DFT results

We ran DFT (r2SCAN) on Pbca ZrO2 doped with 3.12% Si on the cation sublattice plus 3.12% uncompensated vacancies on the O sublattice (fully relaxed Zr31SiO62 supercell, one special quasi-random structure) (remark: not checked against measurements) and found that its energy relative to the polar orthorhombic Pca2_1 phase is -14.4 meV per formula unit. We ran PBEsol ΔSCF on r2SCAN geometries on an N atom (bonded to 5 Ta at 2.11 to 2.33 Å; in the electrode's outer plane) in a stack of TaN(001)/amorphous HfO2/TaN(001) with an excess of 4.8 O atoms nm⁻² (remark: atoms' shifts narrowly missed their lab check; one small model of the interface; the stack has a lower, rebuilt form) and found that its XPS binding energy of N 1s with respect to the Fermi level, calibrated to a single experimental line is 398.18 eV, its EB(N 1s) − mean EB(N 1s, electrode interior) is -0.12 eV, its N 1s BE shift due to initial-state effects, relative to the average BE inside the electrode is -0.08 eV and its screening part of the N 1s XPS chemical shift, measured from the mean peak position inside the electrode is -0.04 eV. We ran unimolecular rate theory on r2SCAN-D4//PBE0-D3(BJ) on gaseous CH3NCHC(CH2)OH (10 Pa diluted in 100 Pa N2) (remark: the same calculation in ωB97M-V missed its lab check on main-group rates; faster routes may be missing) and found that its log10 of an upper bound on the summed rates of all one-step unimolecular decomposition channels in s⁻¹ at 100 °C is -23.8, its log10 of an upper bound on the summed rates of all one-step unimolecular decomposition channels in s⁻¹ at 200 °C is -14.7, its log10 of an upper bound on the summed rates of all one-step unimolecular decomposition channels in s⁻¹ at 300 °C is -8.8, its log10 of an upper bound on the summed rates of all one-step unimolecular decomposition channels in s⁻¹ at 400 °C is -4.7 and its temperature for an upper-limit total one-step unimolecular decomposition rate of 0.01 s⁻¹ is 485 °C. When gaseous WH4 (name: tungsten tetrahydride) is calculated with B2GP-PLYP-D3(BJ)//ωB97X-D3(BJ) (remark: not checked against measurements), the VIE is 8.90 eV, the adiabatic ionization potential is 8.88 eV, the vertical electron affinity (VEA) is 0.50 eV, the adiabatic EA is 0.88 eV and the vertical photodetachment energy of the anion is 1.32 eV.